First-principles data

zinc blende Al0.67Sc0.33N with Zn on 6.25% of the cation sites and compensating vacancies on 2.08% of the N sites, stress-free, one quasi-random Al29Sc16Zn3N47 cell
functional: DFT (PBEsol)
remark: not checked against measurements
unit-cell dimension a: 4.542 Å

hexagonal YNi4B in P6/mmm
functional: DFT (r2SCAN)
length of lattice vector a: 4.9443 Å
lattice parameter c: 6.8858 Å